Computed values

| compound | symmetry | system | theory | remark | result |
|---|---|---|---|---|---|
| orthorhombic NiPt$_{2}$Co$_{3}$Fe$_{2}$ | Amm2, no. 38 | - | EAM (force field) | doubtful: it relaxed to a cell whose proportions differ from the given one's by over 8% | shear modulus (Hill average) 73.82 GPa; Young's modulus (Hill average) 199.7 GPa; Poisson's ratio (Hill average) 0.352; longitudinal speed of sound in a polycrystal 4.947 km/s; transverse speed of sound in a polycrystal 2.362 km/s; elastic Debye temperature 349.7 K |
| trigonal Pb$_{2}$Sb$_{2}$S$_{3}$Po$_{2}$ | P$\bar{3}$m1, no. 164 | - | r²SCAN+rVV10 | - | shear modulus (Hill average) 22.35 GPa; Young's modulus (Hill average) 56.91 GPa; elastic constant C11 86.88 GPa; elastic constant C12 26.58 GPa; elastic constant C13 27.58 GPa |
| orthorhombic GaIn$_{3}$N$_{3}$Sb | Amm2, no. 38 | - | MACE-MPA-0 (machine-learned potential) | - | shear modulus (Hill average) 26.96 GPa; Young's modulus (Hill average) 72.54 GPa; Poisson's ratio (Hill average) 0.345; longitudinal speed of sound in a polycrystal 4.243 km/s; transverse speed of sound in a polycrystal 2.063 km/s; elastic Debye temperature 258.9 K |
| WHf3S4Se4 | R3m | - | SevenNet-l3i5 (machine-learned potential) | - | shear modulus (Hill average) 16.74 GPa; Young's modulus (Hill average) 43.88 GPa; elastic constant C11 64.37 GPa; elastic constant C12 28.74 GPa; elastic constant C13 24.35 GPa; elastic constant C33 64.76 GPa |
| cubic CoFeTiGe | F$\bar{4}$3m, no. 216 | lattice fixed to that of CrFeCoGe | MACE-MPA-0 (machine-learned potential) | - | shear modulus (Hill average) 101.5 GPa; Young's modulus (Hill average) 270.6 GPa; elastic constant C11 365.9 GPa; elastic constant C12 223.1 GPa; elastic constant C44 128.4 GPa; Poisson's ratio (Hill average) 0.333 |
| RuPd4NiSi3 | Amm2 | - | MACE-MPA-0 (machine-learned potential) | - | shear modulus (Hill average) 55.23 GPa; Young's modulus (Hill average) 150.6 GPa; Poisson's ratio (Hill average) 0.363; longitudinal speed of sound in a polycrystal 5.333 km/s; transverse speed of sound in a polycrystal 2.470 km/s; elastic Debye temperature 346.6 K |
| BeRuSi | I4mm | - | PBEsol | - | shear modulus (Hill average) 175.4 GPa; Young's modulus (Hill average) 419.0 GPa; elastic constant C11 419.7 GPa; elastic constant C12 128.6 GPa; elastic constant C13 115.2 GPa; elastic constant C33 504.2 GPa |
| HfTi2O6 | C2/m | - | SevenNet-l3i5 (machine-learned potential) | - | shear modulus (Hill average) 62.36 GPa; Young's modulus (Hill average) 163.1 GPa; Poisson's ratio (Hill average) 0.307; longitudinal speed of sound in a polycrystal 6.185 km/s; transverse speed of sound in a polycrystal 3.261 km/s; elastic Debye temperature 478.8 K |